Compound & Symmetry & Functional & Result \\
\hline
trigonal aluminum tin nitride Al2Sn3N4 & P3m1 & r²SCAN+rVV10 & density 5.08 g cm⁻³; energy above the lowest-energy combination of other phases 63 meV per atom; atomization energy per atom 4.81 eV per atom; Fermi-level density of states 0.16 per eV per atom \\
triclinic gadolinium iridium oxide Gd2IrO5 & P-1 & r2SCAN meta-GGA & density 8.79 g cm⁻³; energy above the lowest-energy combination of other phases 184 meV per atom; atomization energy per atom 6.19 eV per atom \\
monoclinic tungsten molybdenum nitride W2MoN5 & C2/m & r2SCAN meta-GGA & density 9.65 g cm⁻³; atomization energy per atom 6.06 eV per atom; Fermi-level density of states 0.18 per eV per atom \\
cubic BaSrAlNbO6 & F-43m & r2SCAN meta-GGA & density 5.97 g cm⁻³; energy above the lowest-energy combination of other phases 15 meV per atom; atomization energy per atom 6.34 eV per atom \\
orthorhombic intermetallic Co3Ni3Cu & Pmma & r2SCAN meta-GGA & density 9.20 g cm⁻³; energy above the lowest-energy combination of other phases 19 meV per atom; atomization energy per atom 4.58 eV per atom; Fermi-level density of states 0.55 per eV per atom \\
rhombohedral YbSiBr6 & R-3 & r²SCAN+rVV10 & density 5.09 g cm⁻³; energy above the lowest-energy combination of other phases 227 meV per atom; atomization energy per atom 3.17 eV per atom \\
tetragonal yttrium scandium iron silicide YScFe2Si2 & P4/nmm & r2SCAN meta-GGA & density 4.89 g cm⁻³; energy above the lowest-energy combination of other phases 46 meV per atom; atomization energy per atom 5.04 eV per atom; Fermi-level density of states 0.54 per eV per atom \\
monoclinic HgAlSiSb3 & Pm & r²SCAN+rVV10 & density 6.21 g cm⁻³; energy above the lowest-energy combination of other phases 55 meV per atom; atomization energy per atom 2.97 eV per atom; Fermi-level density of states 0.14 per eV per atom \\